Cd2ZnSeTe2 (Imm2), (010) surface, 4.3 Å film; SevenNet-0 (machine-learned potential); surface formation energy 0.2 J/m²
bcc W (110), film thickness 8.9 Å; PET-MAD-S 1.6 (machine-learned potential); surface formation energy 3.5 J/m²; vs experimental value: W (Im-3m): mean surface energy = 2.8 J/m² (solid-vapor surface)
Ti2GeSi3 (C2), (100) surface, 4.2 Å film; vdW-DF-C09 (remark: doubtful: it includes the strain energy of another functional's geometry); surface formation energy 1.9 J/m²
hexagonal MgYGa (10-10) (P-62m), film thickness 18.5 Å; LDA; surface formation energy 1.5 J/m²
orthorhombic InGaAlSb3 (100) (Imm2), film thickness 4.4 Å; PBEsol; surface formation energy 0.5 J/m²
theta-Al2Cu (100) (I4/mcm), film thickness 12.0 Å; PBEsol+D3(BJ) (remark: doubtful: it includes the strain energy of another functional's geometry); surface formation energy 2.1 J/m²
B2 NiAl (Pm-3m), (110) surface, 8.2 Å film; PBE; surface formation energy 1.6 J/m²
trirutile MgTa2O6 (001), film thickness 9.2 Å; MACE-MPA-0 (machine-learned potential); surface formation energy 1.7 J/m²
monoclinic AlPO4 (001) (P2_1), film thickness 4.5 Å; PBEsol; surface formation energy 0.5 J/m²
tetragonal ScHf4N5 (001) (I4/m), film thickness 6.8 Å; MACE-MPA-0 (machine-learned potential); surface formation energy 1.5 J/m²
rhombohedral LiCuHBr (11-20) (R3m), film thickness 7.5 Å; PET-OMat-S (machine-learned potential); surface formation energy 0.1 J/m²
cubic Cu (001) (Fm-3m), film thickness 10.9 Å; LDA (remark: doubtful: it includes the strain energy of another functional's geometry); surface formation energy 1.9 J/m²; vs experimental value: Cu (Fm-3m): mean surface energy = 1.7 J/m² (solid-vapor)
trigonal GaAlP2 (11-20) (P3m1), film thickness 3.9 Å; revPBE+D3 (remark: doubtful: it includes the strain energy of another functional's geometry); surface formation energy 0.8 J/m²
SrMg2CO (P3m1), (11-20) surface, 3.7 Å film; MACE-MPA-0+D3(BJ) (machine-learned potential); surface formation energy 1.0 J/m²
Fe5PtNi4 (Pmmm), (110) surface, 6.3 Å film; EAM (force field); surface formation energy 1.8 J/m²
face-centered cubic Ni (111), film thickness 6.0 Å; LDA (remark: doubtful: it includes the strain energy of another functional's geometry); surface formation energy 2.6 J/m²; vs experimental value: Ni (Fm-3m): mean surface energy = 1.86 J/m²
orthorhombic Zr2N2O (001) (Pnma), film thickness 4.2 Å; PET-MAD-S 1.6 (machine-learned potential); surface formation energy 2.4 J/m²
tetragonal ZrSiO4 (100) (I-4m2), film thickness 9.3 Å; rigid-ion Morse (force field); surface formation energy 1.7 J/m²
tetragonal TaAs (100) (I4_1md), film thickness 3.5 Å; PBEsol (remark: doubtful: it includes the strain energy of another functional's geometry); surface formation energy 1.9 J/m²
monoclinic FeTi2S4 (001) (C2/m), film thickness 10.1 Å; r²SCAN (remark: doubtful: it includes the strain energy of another functional's geometry); surface formation energy 1.7 J/m²
orthorhombic Si3C2Ge (100) (Imm2), film thickness 8.1 Å; r²SCAN (remark: doubtful: it includes the strain energy of another functional's geometry); surface formation energy 1.6 J/m²
rhombohedral InBP2 (11-20) (R3m), film thickness 7.4 Å; RPBE (remark: doubtful: it includes the strain energy of another functional's geometry); surface formation energy -0.1 J/m²
monoclinic In3GaP4 (010) (Cm), film thickness 10.2 Å; PBEsol; surface formation energy 0.7 J/m²
orthorhombic MnP (Pnma), (001) surface, 11.7 Å film; MS2 (remark: doubtful: it includes the strain energy of another functional's geometry); surface formation energy 2.0 J/m²
orthorhombic IrPtGe2 (100) (Pmn2_1), film thickness 7.3 Å; MACE-MPA-0 (machine-learned potential); surface formation energy 1.3 J/m²
rhombohedral Al2AsSb (11-20) (R3m), film thickness 18.7 Å; LDA; surface formation energy 0.7 J/m²
orthorhombic ScNbSi4 (010) (Amm2), film thickness 7.3 Å; LDA (remark: doubtful: it includes the strain energy of another functional's geometry); surface formation energy 2.1 J/m²
CoNiGeSi (P21), (001) surface, 9.0 Å film; PBE (remark: doubtful: it includes the strain energy of another functional's geometry); surface formation energy 1.3 J/m²
C54 TiSi2 (001), film thickness 4.3 Å; LDA; surface formation energy 2.3 J/m²
orthorhombic Ta2NbGe6 (001) (C222), film thickness 20.4 Å; LDA (remark: doubtful: it includes the strain energy of another functional's geometry); surface formation energy 2.2 J/m²
rocksalt PbTe (001) (Fm-3m), film thickness 12.9 Å; r²SCAN (remark: doubtful: it includes the strain energy of another functional's geometry); surface formation energy 0.2 J/m²
trigonal Ge4Si3C (11-20) (P3m1), film thickness 3.8 Å; PW91 (remark: doubtful: it includes the strain energy of another functional's geometry); surface formation energy 0.7 J/m²